Simulation summary

| Formula | Space group | Method | Remark | Result |
|---|---|---|---|---|
| Bi1 H1 In1 Rb1 | P3m1 | r²SCAN+rVV10 | - | density ρ 5.631 g/cm³; avg. NN distance rNN 2.353 Å; a-axis length 4.732 Å; c lattice constant 6.238 Å; average of the 3 shortest interatomic distances from the Rb site 2.833 Å |
| Pt1 S2 Se6 Zr3 | P2/m | optB88-vdW | doubtful: it includes the strain energy of another functional's geometry | ΔHf -1.18 eV per atom |